Calculated properties

| compound | symmetry | system | theory | remark | substitution energy E_sub [eV] |
|---|---|---|---|---|---|
| Y5Sn3 | P63/mcm | La substituting for Y (15-fold site), 1 in 20 | BEEF-vdW | doubtful: it includes the strain energy of another functional's geometry | 0.2 |
| ordered Hf0.75Zr0.25O2 | Pm, monoclinic | fluorine at the oxygen position (F_O) (site 2 of 8), 1 in 16 | r2SCAN+rVV10 | - | 1.3 |
| As2SSe2 | C2/m | Sb substituting for Se (3-fold site), 1 in 12 | r2SCAN+D3(BJ) | - | 1.1 |
| Cu2HgI4 | P-42m, tetragonal | bromine at the iodine position (Br_I), 1 in 16 | DFT-PBEsol | - | -0.1 |
| SrV3O7 | Pmmn, orthorhombic | niobium at the vanadium position (Nb_V) (9-fold site), 1 in 12 | hybrid DFT (HSE06) | doubtful: it includes the strain energy of another functional's geometry | 0.6 |
| Sr2ZrAlO6 | Fm-3m, cubic | tungsten at the zirconium position (W_Zr), 1 in 4 | hybrid DFT (HSE06) | - | -2.3 |
| ZrPS | C2/m, monoclinic | selenium at the sulfur position (Se_S), 1 in 10 | hybrid DFT (HSE06) | doubtful: it includes the strain energy of another functional's geometry | 0.5 |
| Mg5Ag4Cu | P4/mmm, tetragonal | zinc at the silver position (Zn_Ag) (8-fold site), 1 in 16 | DFT-PBEsol | - | 0.3 |